Computed values

r2SCAN meta-GGA predicts that Y2Zn15Al2 (R-3m, no. 166) has an electrical resistivity at 300 K of 15 μΩ cm.

r2SCAN meta-GGA gives Sr2Bi2ZnTi3O12 (R3, no. 146) a formation energy from the elements of -2.7 eV/atom.

r2SCAN meta-GGA gives ordered Ge0.5Si0.5 (P2_1, no. 4) a bulk modulus K of 84 GPa.

r2SCAN+rVV10 gives ordered Mg0.75Hg0.25Se (P-43m, no. 215) an elastic shear modulus of 16 GPa and a Young modulus of 43 GPa.

Meep, on r2SCAN+rVV10 with the gap of HSE06 predicts that tetragonal BiOI (P4/nmm) has a wire-grid extinction ratio (ER) at λ = 248 nm of 46.5 dB and a 248 nm transmittance as a wire-grid polarizer of 31 %.

r2SCAN meta-GGA gives SrHo2Te3 (P6_3/mmc, no. 194) an average volume per atom of 31 Å^3/atom.

r2SCAN+U+rVV10 predicts that TaVO4 (I4_1md, no. 109) has a maximum local moment m_max of 1.53 μ_B, a magnetic polarization J of 0.35 T and a lowest energy among non-FM spin configurations, referenced to FM of 6 meV per magnetic atom.

r2SCAN+rVV10 gives SnSO4 (P2_1/m, no. 11) a formation energy from the elements of -1.5 eV/atom. When SnSO4 (Pnma) is measured, the formation enthalpy is -887 kJ/mol, or -1.532 eV/atom (298.15 K).

r2SCAN+rVV10 gives Ag3Au3Ta2Te8 (R3m, no. 160) a formation energy from the elements of -0.2 eV/atom.

r2SCAN+rVV10 gives Li2B (R3m, no. 160) a total magnetic moment per atom of 0.0 μB per atom.

r2SCAN meta-GGA gives B4As3P (Pmn2_1, no. 31) a total magnetic moment per atom of 0.0 μB per atom.

r2SCAN with the coupling to phonons predicts that Be4ZnSiC4 (P-4m2, no. 115) has a r2SCAN Sommerfeld coefficient of 13.88 mJ/(mol K²).

r2SCAN meta-GGA predicts that ordered K0.5Na4.5InO4 (Pnma, no. 62) has a crystal density of 3.41 g/cc, a formation energy with respect to competing phases of 7 meV/atom and an E_coh per atom of 3.46 eV/atom.

r2SCAN, from the optical spectrum gives Ca4Sc2O5 (P-3m1, no. 164) an intraband plasma frequency of 3.08 eV.

r2SCAN meta-GGA gives a (1 2 0)-oriented La3Ga5O12 surface (Pm, no. 6) an E_surf of 1.1 J/m^2.

r2SCAN+rVV10 predicts that a (10-17)-oriented Y2N surface (R-3m, no. 166) has an E_surf of 1.3 J/m^2.

r2SCAN+rVV10 predicts that Rb2BaPdV2O8 (P-1, no. 2) has a total magnetic moment per atom of 0.0 μB per atom.

r2SCAN meta-GGA gives HfN (P6_3/mmc, no. 194) a r2SCAN resistivity of a square wire of width 8 nm at room temperature of 38.3 μΩ cm.

r2SCAN meta-GGA predicts that MnAl12 (Im-3) has a crystal density of 3.03 g/cc, a formation energy with respect to competing phases of 3 meV/atom, an E_coh per atom of 3.63 eV/atom and a density of states at the Fermi level of 0.29 per eV per atom.

HSE06, on the structure from r2SCAN+U gives cubic NiO an electronic part of the relative permittivity (εel) of 5.11. In experiments on NiO (Fm-3m), the electronic permittivity is 5.4.

r2SCAN+rVV10 gives antiperovskite Ti3InN a maximum local moment m_max of 0.37 μ_B, a magnetic polarization J of 0.00 T, a modulus of the electron spin polarization P(EF) of 0.00 % and a lowest energy among non-FM spin configurations, referenced to FM of -14 meV per magnetic atom.

r2SCAN+rVV10 gives BaZnPbSb (I4/mmm, no. 139) a total magnetic moment per atom of 0.0 μB per atom.

r2SCAN+U predicts that LaCrTeO6 (P-31c, no. 163) has a bulk modulus K of 147 GPa.

r2SCAN meta-GGA gives CaV2O6 (C2/m) a formation energy from the elements of -2.8 eV/atom.